{"formula": "reduced-density amorphous InGaZnO4 (ρ = 4.75 g cm⁻³)", "case": "O atom (bonded to 2 Ga and 1 Zn; 3.89 Å from the defect) at an O vacancy (charge +2; the missing O was bonded to 1 In, 1 Ga and 1 Zn; nearest metals In at 2.3 Å, Zn at 2.4 Å, Ga at 2.7 Å, Zn at 2.9 Å and Zn at 3.5 Å)", "xc": "r2SCAN", "remark": "such values missed their lab check; a learned potential made the glass; includes a lasting rearrangement of the glass; the sign means little, as η is near 1", "C_Q(¹⁷O) [MHz]": 4.29, "quadrupole asymmetry parameter η": 0.94}